First-principles data

Cs2KNaOI2 [Immm], ε_biax = -1.2% in the (001) plane by PBEsol => strain energy 1.470 meV/atom, half-trace of the in-plane stress tensor (compression negative) -0.554 GPa
ordered InAs0.8Sb0.2 [I-4m2], uniaxial strain ∥ [001]: +2.4% by PBEsol => strain energy 2.403 meV/atom, axial stress under uniaxial loading (tensile positive) 1.121 GPa
gamma-tellurium(IV) oxide [P212121], +3% [010]/[001] shear strain by N12 => strain energy 1.876 meV/atom, tangential stress 1.264 GPa
AlB5P5As [Pm], uniaxial [010] strain of +2%, laterally clamped by rMS-RPBEl => strain energy 4.643 meV/atom, axial stress under uniaxial loading (tensile positive) 5.664 GPa